DFT results

r2SCAN+rVV10 predicts that a Zr atom (in C8H26N4Zr; bonded to 4 N, and to 2 O of the surface) of reacted Zr(NMe2)4 (turned into C8H26N4Zr (with H2 from the slab, on O)) on hydroxylated α-cristobalite SiO2(101) (single silanols, 4.9 OH/nm²) (coverage 0.61 per nm²) (remark: other products may be lower) has a smallest bonded Zr–N distance of 2.04 Å, a Zr-N bond length (max) of 2.45 Å, a shortest adsorbate–surface Zr–O distance of 2.03 Å, a longest adsorbate–surface Zr–O bond of 2.56 Å and a height z (z = 0 at the top heavy atom of the adsorbate-free surface) of 1.5 Å. r2SCAN+rVV10 predicts that a Zr atom (in C11H24N3Zr, which has no bond to the surface; bonded to 3 N and 5 C) of reacted ZrCp(NMe2)3 (turned into C11H24N3Zr (with H from the slab, with no bond to the surface)) on H_fcc/Ru(0001) at θ_H = 1 (coverage 0.99 per nm²) (remark: other products may be lower) has a smallest bonded Zr–N distance of 2.00 Å, a Zr-N bond length (max) of 2.37 Å, a smallest bonded Zr–C distance of 2.50 Å, a Zr-C bond length (max) of 2.55 Å and a height z (z = 0 at the top heavy atom of the adsorbate-free surface) of 4.6 Å.